compound, case, theory, remark, normal stress at 18% elongation [GPa]
Ru segregated to a substitutional site at the Σ5 (310)[001] STGB in fcc Cu, "one ruthenium atom for every 0.20 nm² of grain boundary, elongated normal to it at 0 K with transverse dimensions constrained, 40-site bicrystal of least width 3.6 Å, boundaries separated by 12 Å, strain based on the clean bicrystal's length, positive values tensile", DFT-PBEsol, not fully relaxed, 13.7